According to hybrid DFT (HSE06), rhombohedral HgBe3S3Se (R3m) (+1% uniaxial strain along [11-20]) has a calculated band gap Eg of 2.25 eV.
At the HSEsol level, orthorhombic PbZnSnTe3 (Imm2) shows a calculated band gap Eg of 0.00 eV.
According to HISS, Cu6In2N (Fm-3m) has a calculated band gap Eg of 0.00 eV.
At the DFT (r2SCAN) level, tetragonal IrRhPt10 (I4/mmm) (at 1.5 GPa) shows a calculated band gap Eg of 0.00 eV.